Computed values

ordered Mo0.5W0.5O3 (P4mm), substitutional phosphorus on the oxygen site (next to 1 W), +1.5% equibiaxial strain parallel to (001), P doping level 8.33%; HSE (remark: doubtful: the moment doesn't fit the electron count, so bands are partly filled on this k-mesh); total magnetization of the cell 1.223 Bohr magnetons; maximum local spin moment 0.740 Bohr magnetons
layered α-AlLiO2, substitutional lead on the aluminum site, -0.75% biaxial strain in the (0001) plane (cubic {111}), 1 in 7 substituted; r²SCAN+D3(BJ); total magnetization of the cell 1 Bohr magnetons; maximum local spin moment 0.264 Bohr magnetons
AlN, neutral nitrogen on the aluminum site in a sheet, supercell size: 32 atoms; GGA-PBE (remark: doubtful); total magnetization of the cell 0.500 Bohr magnetons; maximum local spin moment 0.147 Bohr magnetons
TiBi2NiS6 (R3), substitutional lead on the bismuth site (site 2 of 2), 1 in every 8 substituted; r²SCAN (remark: not the ground state; doubtful: the moment doesn't fit the electron count, so bands are partly filled on this k-mesh); total magnetization of the cell 7.877 Bohr magnetons; maximum local spin moment 1.333 Bohr magnetons
monoclinic NaOH, substitutional fluorine on the oxygen site, +0.75% equibiaxial strain parallel to (010), F doping level 12.5%; GGA-PBEsol; total magnetization of the cell 1 Bohr magnetons; maximum local spin moment 0.235 Bohr magnetons
ordered MgGe0.5Si0.5O3 (R3), substitutional gallium on the magnesium site (site 2 of 2), 1 in every 8 substituted; GGA-PBEsol; total magnetization of the cell 0.924 Bohr magnetons
β-BiI, substitutional tellurium on the iodine site (site 2 of 2), 1 in every 12 substituted; PBE+D3(BJ) (remark: doubtful: the moment doesn't fit the electron count, so bands are partly filled on this k-mesh); total magnetization of the cell 0.500 Bohr magnetons; maximum local spin moment 0.148 Bohr magnetons
Ti2PbSrO6 (P4mm), substitutional tantalum on the titanium site, 25% Ta substitution; LDA+U (remark: doubtful); total magnetization of the cell 0.943 Bohr magnetons; maximum local spin moment 0.215 Bohr magnetons